First-principles data

At the PBE0-D3(BJ)/SMD//B3LYP-D4 with 12 explicit outer waters level, the formation of [As(C2H4NO2)(OH)2] and H2O from [As(OH)3] and C2H5NO2 in aqueous solution (ligand, in any protonation state: glycinate) (remark: not checked against measurements, and ωB97M-V/SMD's mean absolute error on binding constants is 1.8 log units; a structure keeps a stray imaginary mode) shows a log10 of the equilibrium constant at 25 °C of -5.9.